Calculated properties

DFT-r2SCAN run on Si (elemental silicon), boron substitutional, charge -1, Td symmetry, local vibrational mode: the only one, 3-fold degenerate finished: harmonic wavenumber = 613 cm-1, harmonic wavenumber (64-site cell, one k-point) = 615 cm-1, harmonic wavenumber (¹⁰B in place of ¹¹B at the defect's B) = 637 cm-1
DFT-PBEsol run on Q³ α-cristobalite SiO₂(101) surface (4.9 SiOH nm⁻²), band of the antisymmetric C-H stretch of CH2 bonded to C and Si (mixed with the antisymmetric C-H stretch of CH2 bonded to two C; one mode per cell) at the reacting site after the step O-H* + Si(nPr)(OMe)3 → O-Si(nPr)(OMe)2* + MeOH, 1.6 nm² cell (remark: such values missed their lab check in r2SCAN+rVV10; the product may have lower forms) finished: harmonic wavenumber = 2977 cm-1